Calculated properties

We ran PBEsol on Au and found that its electron-phonon coupling constant λ is 0.167 and its electron mean free path λ (300 K) is 36.37 nm. Measurements on it find an electron–phonon coupling constant of 0.13 (femtosecond pump-probe reflectivity). When Zr$_2$NiP (Amm2) is calculated with r2SCAN, the electron-phonon coupling constant λ is 0.550 and the electron mean free path λ (300 K) is 2.454 nm. We ran r2SCAN on HfNbAl$_4$ (F$\bar{4}$3m) and found that its electron-phonon coupling constant λ is 0.287 and its electron mean free path λ (300 K) is 9.385 nm. We ran PBEsol on Ru$_2$PtNi (Cmmm) ((100) biaxial strain, ε = +1.6%) and found that its electron-phonon coupling constant λ is 0.636 and its electron mean free path λ (300 K) is 3.251 nm. We ran PBEsol on TiSi$_4$TaC$_6$ (P3m1) (+2.4% (10$\bar{1}$0) biaxial strain, out-of-plane dimension fixed) (remark: doubtful) and found that its electron-phonon coupling constant λ is 0.544 and its electron mean free path λ (300 K) is 3.053 nm. We ran r2SCAN on Zr$_4$AuIn$_3$ (P4/mmm) (remark: doubtful: the k-mesh, or the interpolation on it, may be too coarse) and found that its electron-phonon coupling constant λ is 0.382. We ran r2SCAN on Cu$_3$Zn (Pmm2) and found that its electron-phonon coupling constant λ is 0.190 and its electron mean free path λ (300 K) is 27.55 nm. When A15 Mo3Sn (Pm-3n) is calculated with PBEsol, the electron-phonon coupling constant λ is 0.445 and the electron mean free path λ (300 K) is 5.822 nm.